Calculated properties

Q: What does r2SCAN+rVV10 with HSE06 band edges give for monolayer WSTe stacked on monolayer PtSSe (remark: this method failed a lab check: barrier for holes)?
A: The valence band offset ΔE_v (positive if lower in WSTe) is -1.30 eV.